Computed values

Crystal; Method; Remark; Allen–Feldman (AF) thermal conductivity at T = 300 K [W/m·K]; Heat diffusivity at 300 K [mm²/s]
a-(B2O3)0.379(CaO)0.621; r2SCAN+rVV10; "a learned potential made the glass; this method failed its lab check; its conductivities tend to be low"; 0.735; 0.340